Calculated properties

platinum silicide PtSi4 (#68), under an applied pressure of 2.5 GPa
functional: GGA-PBEsol
volume: 14.8 Å³/atom